formula & symmetry & case & theory & remark & result \\
\hline
OsAl & No. 221 & one P atom captured by the Os monovacancy, P coordination: 7 Os + 4 Al, one Al shifted from Al site to Os site, includes vacancy creation, P source: PH3 (H2 evolved), reference for removed Os: pure element & r²SCAN+rVV10 on rescaled r²SCAN geometries & not checked against measurements & solution energy (without zero-point energy) 0.19 eV; solution energy (with zero-point energy from r2SCAN) 0.00 eV \\
Co & Fm-3m & solute Cu on the (111) surface, unreconstructed, with the B step (close-packed, with a triangular microfacet), on the vicinal (332) surface with terraces 11.3 Å wide, one Cu per 7.3 Å of step, with Cu as an adatom on the terrace, in an hcp hollow & DFT (PBEsol) & - & magnetic moment of Cu 0.1 μB \\
zinc-blende ZnSe & F-43m & Cl on Se's site next to In on Zn's site, charge 0 & r2SCAN meta-GGA & such values missed their lab check, which had only other elements & initial-state Se 3d binding-energy shift from the perfect crystal (mean over 2 atoms 4.2 Å from the defect's centre) 0.00 eV; initial-state Se 3d binding-energy shift from the perfect crystal (mean over 2 atoms 4.5 Å from the defect's centre) -0.01 eV; initial-state Zn 2p binding-energy shift from the perfect crystal (mean over 2 atoms 4.6 Å from the defect's centre) 0.00 eV; initial-state Zn 2p binding-energy shift from the perfect crystal (one atom 4.8 Å from the defect's centre) 0.04 eV; initial-state Zn 2p binding-energy shift from the perfect crystal (one atom 5.1 Å from the defect's centre) 0.02 eV \\
ordered Mg0.5Zn0.5O & No. 26 & boron-on-magnesium substitution, ordered alloy, at the chemical-potential limit that minimizes the defect formation energy, μ_B = -2.01 eV and μ_Mg = -2.66 eV referenced to the elements & r²SCAN with HSE06 band edges + a hydrogenic model with r²SCAN's band mass & the host itself is unstable; the chemical potentials are unsure; not checked against measurements & formation energy with Fermi level at valence band top (charge 0) 1.89 eV \\
elementary step H2* + F* → HF* + H* on Mo5Si3(110) with Si termination & - & - & r²SCAN+rVV10//rev-vdW-DF2 & not checked against measurements & reaction energy (each species adsorbed separately) 0.47 eV \\
Sc-P co-doped Pbcn HfO2 (6.25 cat.% Sc, 6.25 cat.% P) & - & stress-free, Hf28Sc2P2O64 SQS supercell, one configuration & DFT (PBEsol) & not checked against measurements & energy relative to the polar Pca21 phase 42.7 meV per formula unit \\
thermal ALD of CuAl on Al/Cu-terminated η2-CuAl(001) (axes b < c < a) from Cu(hfac)(cod), then Al(CH3)3, then H2 & - & doses: 10 Pa for 2 s then 100 Pa for 10 s then 100 Pa for 10 s, with 5 s purges, cod: 1,5-cyclooctadiene, hfac: hexafluoroacetylacetonate & a mean-field microkinetic model on r²SCAN+rVV10//rev-vdW-DF2 (worse than guessing on published processes) & this model missed its lab check; the precursor already loosens a ligand as it lands; the model has no sink for the precursor's carbon, so any that stays limits growth; saturation is unsure, as dense layers rebuild the surface; no growth of CuAl, with solid Al2O3 favoured; that may be false, as this functional puts deposition too far uphill & net Al growth per cycle (100 °C) 0.00 atoms/nm²; net Cu growth per cycle (100 °C) 0.00 atoms/nm² \\
single Bi atom adsorbed on the pristine β-Mo2N(001) surface & - & - & RPBE & the same calculation in r2SCAN+rVV10 missed its lab check on metal adatoms & adsorption energy from the free atom (negative if bound) -3.387 eV \\
Ga-Zn-O in the amorphous phase (Ga:Zn at. ratio 2:1) & - & O atom (bonded to 2 Ga and 1 Zn; 3.19 Å from the defect) at an O vacancy (charge +2; the missing O was bonded to 2 Ga and 1 Zn; nearest metals Ga at 2.0 Å, Ga at 2.3 Å, Zn at 2.5 Å, Ga at 3.1 Å and Ga at 3.4 Å) & r2SCAN meta-GGA & such values missed their lab check; a learned potential made the glass; includes a lasting rearrangement of the glass & quadrupole coupling C_Q of ¹⁷O 4.49 MHz; field-gradient asymmetry η 0.15 \\
the aqueous conversion of [Ge(C3H2O4)2(OH)(H2O)]⁻ (octahedral, singlet, ligand bound by 4 carboxyl O) to [Ge(C3H2O4)(C3H3O4)(OH)2]⁻ (trigonal bipyramidal, singlet, ligand bound by 3 carboxyl O, protonated at carboxyl O) & - & balanced by liquid water; ligand, in any protonation state: malonate & LC-ωPBE-D3(BJ)/SMD//B3LYP-D4 with no outer waters & not checked against measurements & standard Gibbs energy change at 25 °C 4.3 kJ/mol \\
clean Rh(111) single-crystal surface & - & ordered monolayer of the amine C8H19N (R-NH2 → RNH2*, R = octyl), 4.6 molecules/nm², 2 per cell & optB88-vdW on rev-vdW-DF2 geometries & not checked against measurements & reaction energy per molecule (from the uncoated surface and the gas, negative if favourable) -1.86 eV \\
Zr-site Sn in amorphous Zr41Si11N48 & - & averaged over the different sites & r2SCAN meta-GGA & not checked against measurements; a learned potential made the glass; some hops end in hardly any well; sites were chosen for an easy hop of the host's atom & barrier to hop into a neighbouring Zr vacancy 1.00 eV \\
monolayer α-In2Se3-type GaInSe3 whose planes run Se, Ga, Se, In, Se from the bottom & - & polar form = the one with the fourfold metal at the bottom, this one polar too but AbBaC-stacked, on a lattice relaxed for itself & DFT (PBEsol) & not checked against measurements & energy relative to the polar form 8.10 meV per 5-atom cell \\
N vacancy near the interface of SiO2 on the polar faces of GaN & - & d = 1.3 Å into GaN, interface 1: Ga-polar GaN(0001)/SiO2 & HISS & one site in one model; a metastable level in HSE06; the defect moves or rebonds away from this site; includes a wider rearrangement of the stack; a lower state of another sort isn't counted; its rebonding leaves an atom further out short of a bond; the same calculation in HSE06 missed its lab check & transition level above valence band of GaN (+3/+2) 2.43 eV \\
bare TiN(100) surface & - & F atom (bonded to C, and to Ti of the surface; one of 2 alike) of intact adsorbed CF2, coverage = 0.86/nm2 & r²SCAN ΔSCF on r²SCAN+rVV10 geometries & not checked against measurements & core-level F 1s binding-energy shift (relative to F bonded to C in gaseous CF2, after adding the adsorbate-free surface's work function) -6.34 eV; initial-state part of the F 1s shift (relative to F bonded to C in gaseous CF2, after adding the adsorbate-free surface's work function) -2.69 eV; final-state (screening) part of the F 1s shift (relative to F bonded to C in gaseous CF2, after adding the adsorbate-free surface's work function) -3.65 eV \\
monoclinic HfO2 & No. 14 & complex of a barium-on-hafnium substitution and a missing oxygen atom, oxygen site having 3 hafnium neighbours, mean distance 2.08 Å, excess of spin-up over spin-down worth 0 μB at charge 0 and 1 μB at charge -1 & r2SCAN meta-GGA & the host also self-traps holes; from an extrapolated curve; such barriers missed their lab check, and real ones can be far lower & Marcus capture barrier (hole capture at charge -1) 1.43 eV \\